Compound  Symmetry  Case  Theory  Substitution energy [eV]
L12 NbRu3  Pm-3m  substitutional Au on the Ru site (Au_Ru), 1 of 24 replaced  HSE06  -0.1